Computed values

According to HSE06, manganese incorporated on the gallium sublattice complexed with an interstitial fluorine atom in GaN (charge +2, spin 1/2, about Cs symmetry, nucleus: Ga with 4 N at 1.93 to 2.04 Å, 3.24 Å from the atom with the most spin, mean of 2 alike) (remark: may be spin-contaminated; the isotropic part lacks core polarization) has a ⁶⁹Ga isotropic hyperfine coupling of 45.5 MHz and a Ga-69 dipolar hyperfine constant A$_{dip}$ (A∥ = A$_{iso}$ + 2A_dip) of 1.50 MHz.